Computed values

compound	system	functional	remark	core-level Ti 2p3/2 binding-energy shift (relative to the substrate's own line) [eV]	initial-state part of the Ti 2p3/2 shift (relative to the substrate's own line) [eV]	final-state (screening) part of the Ti 2p3/2 shift (relative to the substrate's own line) [eV]
hydroxylated anatase TiO2 (001) facet with 4.7 singly coordinated OH groups per nm²	Ti atom (in C6H16N2Ti; bonded to 2 N, and to 2 O of the surface) of the adsorbed product of the step O-H* + O-Ti(NEtMe)3* → (O)2Ti(NEtMe)2* + HNEtMe (earlier: Ti(NEtMe)4 binds at O-H and loses NEtMe as HNEtMe), surface concentration Γ = 0.78 nm⁻²	r2SCAN ΔSCF on r2SCAN+rVV10 geometries	its lab check passed, but had no case like this; the real surface's full reconstruction is left out; the product may have lower forms; less sure for a transition metal in a compound	-1.68	-1.86	0.18